DFT results

* rhombohedral CsH2PtRb (R3m): MACE-MPA-0+D3(BJ) (machine-learned potential) C44 3.71 GPa, νH 0.367, longitudinal sound speed in the polycrystalline material 2.072 km s⁻¹, isotropic aggregate VS 0.949 km s⁻¹, Debye temperature ΘD from the average sound velocity 103.6 K
* monoclinic Al3As4In (Pm): PBEsol hole effective mass mh* harmonically averaged over directions 0.215 m_0, G_Hill 34.54 GPa, Young's modulus E in the Hill approximation 88.56 GPa, νH 0.282, Vickers hardness (empirical model) 5.215 GPa